{"formula": "Bi4Se3O4", "sg": "Amm2, No. 38", "xc": "DFT (PBEsol)", "electron effective mass m* [mₑ]": 0.38}
{"formula": "PdGaF6", "sg": "P-1, No. 2", "xc": "SOGGA", "near-Fermi-level density of states (DOS, window half-width ≈ 0.4 eV) [states/eV per atom]": 0.405}
{"formula": "NaMg2InSe4(100) surface", "sg": "I-42m, No. 121", "case": "9.4 Å thick", "xc": "DFT (PBEsol)", "electron affinity χ [eV]": 4.15}
{"formula": "YAg2Si2", "sg": "I4/mmm, No. 139", "xc": "DFT-LDA", "near-Fermi-level density of states (DOS, window half-width ≈ 0.4 eV) [states/eV per atom]": 0.244}
{"formula": "KCrO2", "sg": "C2/m", "case": "Pt substituting for Cr, 1 in 8", "xc": "DFT (r2SCAN)", "computed largest Eg near the Fermi energy [eV]": 1.323, "computed highest occupied to lowest unoccupied eigenvalue gap [eV]": 1.323}
{"formula": "Ba2CdAsBi(110) surface", "sg": "Cmc2_1, No. 36", "case": "9.1 Å thick", "xc": "HISS", "ionisation energy [eV]": 2.90}
{"formula": "Na2MgAlF7 weberite", "case": "point defect O_F (next to 1 Al), sublattice concentration 1/28", "xc": "DFT (r2SCAN)", "substitution energy [eV]": 4.05}
{"formula": "Au2Cu3", "sg": "Immm, No. 71", "xc": "hybrid DFT (HSE06)", "remark": "doubtful: it includes the strain energy of another functional's geometry", "heat of formation [eV atom⁻¹]": -0.02}
{"formula": "LaFeIrSi2(100) surface", "sg": "I-4m2, No. 119", "case": "12.2 Å thick", "xc": "DFT (PBEsol)", "near-Fermi-level density of states (DOS, window half-width ≈ 0.2 eV) [states/eV per atom]": 0.666, "spin polarisation in the vicinity of the Fermi level [%]": -11.52, "highest spin moment of any atom [Bohr magnetons]": 1.953}
{"formula": "V3Ru5", "sg": "Pbam", "xc": "MS-B86bl", "near-Fermi-level density of states (DOS, window half-width ≈ 0.4 eV) [states/eV per atom]": 0.519}
{"formula": "scheelite-type YVO4", "sg": "I41/a", "case": "(101) surface, 9.1 Å film", "xc": "DFT (r2SCAN)", "electron affinity χ [eV]": 2.91}
{"formula": "VSnS4", "sg": "P2/c, No. 13", "case": "ultrathin sheet, 2L", "xc": "rVV10", "average nearest-neighbour interatomic distance [Å]": 2.391, "out-of-plane distance between the outermost atoms [Å]": 8.733, "average layer spacing d_avg [Å]": 5.768}
{"formula": "Cu2Ni3Ge2(0001) surface", "sg": "R-3m, No. 166", "case": "12.3 Å thick", "xc": "DFT-LDA", "near-Fermi-level density of states (DOS, window half-width ≈ 0.2 eV) [states/eV per atom]": 0.432}
{"formula": "Ti2NbCo6Pt3", "sg": "Pm, No. 6", "xc": "DFT (PBEsol)", "near-Fermi-level density of states (DOS, window half-width ≈ 0.4 eV) [states/eV per atom]": 0.915}
{"formula": "CoPt3Se8", "sg": "R-3m, No. 166", "xc": "r²SCAN+rVV10", "lattice parameter a [Å]": 7.300, "cell parameter along the c axis [Å]": 16.59}
{"formula": "Ta2MoCo(110) surface", "sg": "P4/mmm, No. 123", "case": "4.5 Å thick", "xc": "SG4", "near-Fermi-level density of states (DOS, window half-width ≈ 0.2 eV) [states/eV per atom]": 0.950}